DFT results

At the PET-OMAD-S (machine-learned potential) level, monoclinic Ag7Au4Sb (C2/m, No. 12) shows a formation energy of -0.02 eV per atom.
According to r2SCAN meta-GGA, cubic Zn4Pt4Rh3IrSc4 (P-43m, No. 215) has a formation energy of -0.91 eV per atom.
According to WC, tetragonal ZnMn2Zr3 (P4/mmm, No. 123) (remark: doubtful: it includes the strain energy of another functional's geometry) has a formation energy of -0.13 eV per atom.
According to HSE06 hybrid DFT, orthorhombic Hf4Cu4Ge2Si2Bi3Sb (Fmm2, No. 42) (remark: doubtful: it includes the strain energy of another functional's geometry) has a formation energy of -0.24 eV per atom.